Calculated properties

| crystal | space group | functional | remark | ω_max(Γ) [1/cm] |
|---|---|---|---|---|
| tetragonal Y2Cu2S5 | P42/m | DFT (PBEsol) | without LO-TO splitting | 330 |